zinc-blende cadmium(II) telluride (space group F-43m), H_i–V_Cd complex, Cs-symmetric defect, net charge +1; DFT (r2SCAN); H–Te bond length at the defect (64-site supercell, single k-point): 1.664 angstrom; total spin moment m_spin: 0 μ_B